DFT results

Hg3ZnSe2TeS (space group Pm) (-2% biaxial strain in the (001) plane) was studied in AM05, where its cell volume per atom equals 27.7 Å³/atom.
Within MACE-MPA-0+D3(BJ) (machine-learned potential), InGaO3 (space group R3c) (remark: without LO-TO splitting) is found to have a highest-frequency Γ mode without LO–TO splitting of 624 1/cm.
Within WC, Fe3Co2Ni (space group P4/mmm) is found to have a density of states within about 0.2 eV of the Fermi energy of 1.029 states/eV per atom, a spin polarization near EF of -71.33 % and a largest on-site spin moment of 2.807 μ_B.
LaSb5O12 (space group R-3m) (+1.5% isotropic strain within the (0001) plane) was studied in PET-OMat-S (machine-learned potential), where its strain-induced change in total energy equals 4.601 meV atom⁻¹ and its average in-plane normal stress (+ tensile, − compressive) equals 3.280 GPa.
BaBeTe2 (space group R-3m) was studied in revPBE (remark: doubtful), where its lowest zone-centre optic mode frequency (negative when imaginary) equals 77.89 1/cm.
Within PW91+U, a two-dimensional structure of Cu2WS4 (uniaxial strain of +2% in the sheet plane, transverse to the shortest primitive vector) is found to have an electron affinity (EA) of 4.27 eV.
Within DFT (r2SCAN), BaMoS4 (space group I41/a) (-2% uniaxial strain along [001]) is found to have a conduction-band effective mass of 1.24 m0.
A two-dimensional structure of InCr3O4Cl4 (biaxial strain ε∥ = +1.5%) was studied in hybrid DFT (HSE06), where its net spin moment equals 0.75 μB/atom.